{"formula": "tin zinc telluride SnZnTe2", "sg": "Pm", "xc": "PBE", "lattice parameter a [Å]": 4.707, "b-axis lattice constant [Å]": 4.398, "cell parameter along the c axis [Å]": 6.622, "lattice parameter β (conventional cell) [°]": 98.74}